[LDA] K2TiBr6 (space group I4/m): harmonic mean of the directional hole effective masses = 0.692 m0
[rVV10] C₂H₈N₄O₃ (space group P2₁/c, no. 14), at 0.5 GPa (remark: doubtful): harmonic mean of the directional hole effective masses = 4.015 m0
[PBEsol] CaO₆PbSn₂ (space group Pmm2, no. 25) (remark: doubtful): harmonic mean of the directional hole effective masses = 1.959 m0
[BEEF-vdW] Mg2AlNbO6 (space group Fm-3m) (remark: doubtful): harmonic mean of the directional hole effective masses = 1.486 m0
[PBEsol] YScCu2O4 (space group P-3m1), -3.6% biaxial strain in the (0001) plane, other dimensions held (remark: doubtful): harmonic mean of the directional hole effective masses = 1.472 m0
[PBEsol] Al₃Ga₂P₅ (space group R3m, no. 160), +3.6% uniaxial strain along [11-20], other dimensions held: harmonic mean of the directional hole effective masses = 0.299 m0, strain energy = 12.24 meV/atom, tension-positive uniaxial stress = 5.297 GPa
[r2SCAN] BeMgMn₂Te₄ (space group Cm, no. 8), +3% uniaxial strain along [010]: harmonic mean of the directional hole effective masses = 0.806 m0, highest spin magnetic moment among all atomic sites = 4.363 Bohr magnetons
[rVV10] C₈H₆N₂O₂S₄ (space group P1̄, no. 2): harmonic mean of the directional hole effective masses = 0.745 m0
[vdW-DF-C09] magnesium acetylide (MgC₂) (space group P4₂/mnm, no. 136): harmonic mean of the directional hole effective masses = 1.384 m0
[mBJ] carbon (C) (space group C2/m, no. 12), +1% uniaxial strain along [100], other dimensions held: harmonic mean of the directional hole effective masses = 0.548 m0 [measured: unstrained C (diamond, Fd-3m): hole mass = 0.75 m_e (300 K, density-of-states)]
[r2SCAN+D3(BJ)] Ba₂BiO₈Sb₃ (space group Cm, no. 8) (remark: doubtful): harmonic mean of the directional hole effective masses = 1.722 m0
[HSE06+D3(BJ)] CH₇N₇O₄ (space group Pc, no. 7), +2.4% biaxial strain in the (001) plane (remark: doubtful): harmonic mean of the directional hole effective masses = 5.105 m0
[PBEsol] SrAu2GeS4 (space group I222): harmonic mean of the directional hole effective masses = 0.459 m0, median optical transition energy E_med = 4.816 eV
[HSE06] palmierite-type strontium orthovanadate, -1.5% biaxial strain in the (0001) plane (remark: doubtful): harmonic mean of the directional hole effective masses = 1.926 m0
[LDA] H2Ca2O3 (space group P-3m1), -0.8% uniaxial strain along [11-20] (remark: doubtful): harmonic mean of the directional hole effective masses = 1.433 m0
[PBEsol] GaN₂Y (space group P3m1, no. 156), at 3 GPa (remark: doubtful): harmonic mean of the directional hole effective masses = 1.637 m0
[rVV10] C₂₆H₂₆Br₂N₂O₃ (space group P1̄, no. 2) (remark: doubtful): harmonic mean of the directional hole effective masses = 2.099 m0
[SCAN+rVV10] STeY (space group Cm, no. 8): harmonic mean of the directional hole effective masses = 0.949 m0
[MS2] LiTe₂Yb (space group Fd3̄m, no. 227): harmonic mean of the directional hole effective masses = 0.367 m0
[TASK] GeHfN₂O (space group Cc, no. 9), -0.5% biaxial strain in the (001) plane (remark: doubtful): harmonic mean of the directional hole effective masses = 2.952 m0
[PBEsol] wolframite nickel tungstate (remark: doubtful): harmonic mean of the directional hole effective masses = 1.592 m0
[LDA] Hf₃O₈Zr (space group I4̄2m, no. 121), -2% biaxial strain in the (001) plane (remark: doubtful): harmonic mean of the directional hole effective masses = 1.174 m0
[HSE06] manganese hexafluorotitanate (MnTiF₆) (space group P1̄, no. 2) (remark: doubtful): harmonic mean of the directional hole effective masses = 1.498 m0
[HSE06] dysprosium disilicate (Dy₂Si₂O₇) (space group C2/m, no. 12): harmonic mean of the directional hole effective masses = 1.899 m0, highest spin magnetic moment among all atomic sites = 4.931 Bohr magnetons
[r2SCAN] orthorhombic zinc germanium nitride (space group Pna2₁, no. 33), +1.5% uniaxial strain along [100]: harmonic mean of the directional hole effective masses = 0.653 m0, strain energy = 2.077 meV/atom, tension-positive uniaxial stress = 4.133 GPa
[rVV10] C10H18Br2N4O2Sn (space group P-1) (remark: doubtful: the cell isn't fully relaxed): harmonic mean of the directional hole effective masses = 4.033 m0
[r2SCAN] 4H-GeC (space group P63mc), -4.5% uniaxial strain along [0001], other dimensions held: harmonic mean of the directional hole effective masses = 0.385 m0, strain energy = 38.41 meV/atom, tension-positive uniaxial stress = -23.78 GPa
[PBEsol] Hg2Mg4S3Se3 (space group P3m1): harmonic mean of the directional hole effective masses = 0.312 m0
[r2SCAN] O₈PbZn₇ (space group P3m1, no. 156): harmonic mean of the directional hole effective masses = 2.612 m0
[mBJ] CO2-III (space group Cmce), at 4 GPa: harmonic mean of the directional hole effective masses = 3.284 m0
[TASK] Pb3ZnSTe3 (space group R3m): harmonic mean of the directional hole effective masses = 0.475 m0
[rev-vdW-DF2] ClTe (space group P1̄, no. 2) (remark: doubtful: it relaxed to a cell whose proportions differ from the given one's by over 8%): harmonic mean of the directional hole effective masses = 1.622 m0